Simulation summary

InB$_{3}$N$_{4}$ in Pm, #6 | PET-MAD-S 1.6 (machine-learned potential) | bulk modulus B: 228 GPa